Computed values

[r2SCAN+SOC] Ag8Sn(001) surface [No. 139], d_slab = 4.1 Å (remark: doubtful): near-Fermi-level density of states (DOS, window half-width ≈ 0.2 eV) = 0.336 states/eV per atom
[GGA-PBEsol] Cd8SSe2Te5 [No. 25], neutral V(Cd) (next to 2 Se and 2 Te), cell size N_atoms = 32 (remark: doubtful: the moment doesn't fit the electron count, so bands are partly filled on this k-mesh): net spin magnetic moment per cell = 1.295 Bohr magnetons, maximum spin magnetic moment on a single atom = 0.204 Bohr magnetons
[HSE] CdInPSe [R3m], (11-20) surface, 8.4 Å film: average nearest-neighbor distance = 2.538 angstrom, height difference between the highest and lowest nuclei in the film = 6.821 angstrom, min. internuclear distance = 2.487 angstrom
[mBEEF] SrPdAl3, (100) film, ~13 Å thick: work function φ = 3.95 eV
[BLYP] Heusler ScPd2Al [No. 225]: near-Fermi-level density of states (DOS, window half-width ≈ 0.2 eV) = 0.494 states/eV per atom, mean carrier speed at the Fermi energy = 6.129 10⁵ m/s
[HSE] PtNi3 [C2/m], (010) surface, 3.9 Å film (remark: doubtful: it includes the strain energy of another functional's geometry): surface formation energy = 1.88 J m⁻²
[r2SCAN+rVV10] Na3Ca2TaO6 [No. 70], neutral V(Ca), cell size N_atoms = 24: net spin magnetic moment per cell = 2 Bohr magnetons, maximum spin magnetic moment on a single atom = 0.572 Bohr magnetons
[r²SCAN] V7Ge [No. 139], neutral v(V) (site 1 of 3), 32-atom cell, Ge-rich growth conditions: formation energy E_f = 1.62 eV
[HSE] SrCaGe(100) surface [No. 129], d_slab = 12.2 Å: calculated lowest direct band-gap energy E_dir = 0.516 eV
[GGA-PBEsol] V4FeS4 [No. 87]: average volume per atom = 13.4 Å³/atom
[HSE] distrontium stannate (Sr2SnO4) [No. 138], Bi(Sn), 1/4 substitution: substitution energy = 3.46 eV
[mBEEF] MgIn2SeSTe2 [No. 1] (remark: doubtful): direction-averaged hole mass m_h (harmonic mean) = 0.368 m_0
[GGA-PBEsol] Nb11ReAl4 [No. 9], far configuration: near-Fermi-level density of states (DOS, window half-width ≈ 0.4 eV) = 1.109 states/eV per atom
[GGA-PBEsol] Fe2PdCo6 [C2/m]: near-Fermi-level density of states (DOS, window half-width ≈ 0.4 eV) = 1.086 states/eV per atom, degree of spin polarisation around E_F = -52.01 %, maximum spin magnetic moment on a single atom = 2.648 Bohr magnetons
[r2SCAN+D3(BJ)-ATM] iridium diphosphide (IrP2) [No. 14], (010) facet, d_slab = 8.7 Å: calculated E_g = 0.00 eV [experiment: bulk IrP2 (arsenopyrite, P21/c): optical gap = 1.1 eV (single crystal, 295 K, contains 0.24 wt% Sn and 0.006 wt% Cu, optical absorption)]
[LDA] 6R-tantalum disulphide: near-Fermi-level density of states (DOS, window half-width ≈ 0.4 eV) = 0.535 states/eV per atom
[SevenNet-0 (machine-learned potential)] V2MoMn(110) surface [No. 216], d_slab = 4.2 Å: surface formation energy = 2.94 J m⁻²
[LDA+U] infinite-layer CaCuO2, Cd(Cu), 12.5% Cd doping: near-Fermi-level density of states (DOS, window half-width ≈ 0.4 eV) = 0.155 states/eV per atom
[HSE] BaSr2Ag6 [P6/mmm], neutral Ag interstitial, 27-atom cell, from the pure elements (remark: doubtful: it includes the strain energy of another functional's geometry): formation energy E_f = 0.66 eV
[r²SCAN] CsCuF3 [P4/mbm]: average volume per atom = 16.3 Å³/atom
[PET-OMat-S (machine-learned potential)] NbV4Fe5 [No. 123], Ru(Fe) (14-fold site), 1/20 substitution: substitution energy = -0.13 eV
[HSE] Hf6ZrTi2(10-10) surface [No. 191], d_slab = 12.6 Å (remark: doubtful: it includes the strain energy of another functional's geometry): surface formation energy = 2.20 J m⁻²
[GGA-PBEsol] TlZnCl3 [C2/m], (001) surface, 9.7 Å film: surface formation energy = 0.05 J m⁻²
[HSE] InAl5P4Sb2 [No. 156], neutral V(Al) (site 1 of 5), 48-atom supercell, referenced to the pure elements (remark: doubtful: it includes the strain energy of another functional's geometry): formation energy E_f = 4.29 eV
[HSE] Mn2TiS4 [Cm]: near-Fermi-level density of states (DOS, window half-width ≈ 0.2 eV) = 0.109 states/eV per atom, degree of spin polarisation around E_F = -14.35 %, maximum spin magnetic moment on a single atom = 3.843 Bohr magnetons
[GGA-PBEsol] LaAuO [No. 166]: bulk modulus B_0 = 92 GPa
[HSE] LiCaGaN2(010) surface [No. 14], d_slab = 3.4 Å: calculated E_g = 2.31 eV
[r²SCAN] Rh7Ga [No. 225], neutral V(Rh) (next to 12 Rh), cell size N_atoms = 32: near-Fermi-level density of states (DOS, window half-width ≈ 0.4 eV) = 1.019 states/eV per atom
[rev-vdW-DF2] Sc3Au2Ga4(001) surface [No. 12], d_slab = 14.6 Å: work function φ = 4.28 eV
[vdW-DF2] Ni2Cu13 [No. 2]: near-Fermi-level density of states (DOS, window half-width ≈ 0.4 eV) = 0.398 states/eV per atom
[r²SCAN] fluorite-type PtSn2, Zr(Sn), 1/16 substitution: a = 6.473 angstrom, average distance from the impurity site to the 4 nearest atoms = 2.730 angstrom, relative change in mean atomic volume = -0.343 %
[r²SCAN] HfTa3WC5 [No. 107]: a = 3.165 angstrom, lattice parameter c = 22.34 angstrom, density = 14.32 g cm⁻³, average nearest-neighbor distance = 2.209 angstrom, min. internuclear distance = 2.192 angstrom